DFT results

Compound, Space group, Case, Theory, Volume change [%]
Sc3CoPt2, "P4/mmm, no. 123", at a pressure of 4 GPa, DFT-PBEsol, -2.642